First-principles data

We ran SevenNet-l3i5 (machine-learned potential) on neutral antisite phosphorus on the nitrogen sublattice (site 3 of 3) in InAl3N3P [No. 6] (32-atom host supercell, chemical potentials taken from the elemental phases) and found that its defect formation enthalpy ΔH_f is 1.87 eV.
When β-cobalt(1 1 1) surface (8.0 Å thick film) is calculated with MVS, the net magnetization is 1.77 μ_B/atom.
We ran r2SCAN on indium-site aluminum (next to 8 Ag and 4 In) in Ag5In3 [No. 65] (1 of 12 replaced) and found that its DOS within ~0.4 eV of E_F is 0.295 states/eV per atom.
When Ba2CdAsP [No. 46] is calculated with PET-OMat-S (machine-learned potential), the bulk modulus is 37 GPa.
We ran r2SCAN on thallium(III) fluoride(1 0 0) surface [No. 62] (8.8 Å thick film) and found that its mean NN distance is 2.147 angstrom, its film thickness measured between the outermost atomic centers is 8.178 angstrom and its shortest nearest-neighbor distance is 2.067 angstrom.
We ran HSE06 on a neutral As-on-Ga antisite (site 6 of 8) in Ga8P2As3Sb3 [Pm] (32-atom cell, from the pure elements) (remark: doubtful: it includes the strain energy of another functional's geometry) and found that its defect formation enthalpy ΔH_f is 2.24 eV.
We ran HSE06 on a neutral magnesium-site vacancy in BaMg2LaCo [No. 123] (30-atom host supercell) and found that its DOS within ~0.4 eV of E_F is 0.555 states/eV per atom.
When Au2Cu2Al3InTe8 [No. 5] is calculated with PET-OMat-S (machine-learned potential), the bulk modulus is 47 GPa.
We ran HSE06 on a neutral sulfur-site vacancy (site 1 of 3) in a sheet of FeNb2S6 (27-atom host supercell) and found that its DOS within ~0.4 eV of E_F is 0.112 states/eV per atom, its DOS spin polarization near E_F is 20.66 %, its M_tot per cell is 8 Bohr magnetons and its maximum atom-resolved spin moment is 3.268 Bohr magnetons.
We ran PBEsol on hafnium-site yttrium (site 4 of 4) in Hf7C3 [No. 166] (1 of 28 replaced) and found that its substitution energy is 1.02 eV.
When VGe2 [P6222] is calculated with LDA (remark: doubtful: it includes the strain energy of another functional's geometry), the ΔE_f is -0.25 eV/atom.
When a neutral gallium-site vacancy (site 2 of 2) in LiAgGa2Se4 [No. 82] (32-atom host supercell, chemical potentials taken from the elemental phases) is calculated with HSE06 (remark: doubtful: it includes the strain energy of another functional's geometry), the defect formation enthalpy ΔH_f is 5.54 eV.
We ran HSE06 on Co3Al4(11-20) surface [No. 160] (4.1 Å thick film) and found that its calculated band gap is 0.00 eV.
When a (110) film of Zr8Sn (about 14 Å thick ({100} on the underlying cubic axes), with Ti for the outermost Zr) is calculated with r2SCAN (remark: doubtful), the electron work function is 3.73 eV.
When the (11-20) surface of Al4P3As [P3m1] (5.8 Å film) is calculated with MS-PBEl (remark: doubtful: it includes the strain energy of another functional's geometry), the surface energy σ is 0.85 J/m2.
We ran HSE06 on Ga3BNP3 [No. 38] and found that its calculated widest gap in the density of states around E_F is 0.531 eV and its calculated occupied-unoccupied gap is 0.531 eV.
We ran LDA on gold-site indium in Mg3Au [No. 185] (1 of 6 replaced) (remark: doubtful: it includes the strain energy of another functional's geometry) and found that its substitution energy is 1.39 eV.
We ran PBEsol+D3(BJ) on ordered Hg0.25Zn0.75Te(0 1 0) surface [No. 8] (8.7 Å thick film) and found that its VBM depth below vacuum is 5.21 eV.
When a sheet of VSiTe [P4/nmm] (1 layer) is calculated with WC, the DOS within ~0.2 eV of E_F is 0.634 states/eV per atom.
We ran r2SCAN on a neutral nitrogen-site vacancy (next to 4 Hf and 2 Mg) in MgHf3N4 [No. 221] (32-atom host supercell) and found that its avg. 1NN radial relaxation around the defect (+ outward, − inward) is 0.061 angstrom and its displacement d_max of the most displaced host atom is 0.091 angstrom.
When copper-site tellurium in AgCu2PS4 [No. 31] (1 of 8 replaced) is calculated with LDA (remark: doubtful: the moment doesn't fit the electron count, so bands are partly filled on this k-mesh), the M_tot per cell is 0.866 Bohr magnetons and the maximum atom-resolved spin moment is 0.337 Bohr magnetons.
When a neutral indium-site vacancy (next to 11 In and 1 Sr) in SrIn8 [No. 139] (27-atom host supercell) is calculated with LDA, the DOS within ~0.4 eV of E_F is 0.448 states/eV per atom.
We ran MVS on Pt3B [No. 182] and found that its DOS within ~0.4 eV of E_F is 0.353 states/eV per atom.
We ran LDA on the neutral oxygen interstitial in Ag3AuS2 [No. 15] (24-atom host supercell) and found that its calculated widest gap in the density of states around E_F is 0.759 eV and its calculated occupied-unoccupied gap is 0.759 eV.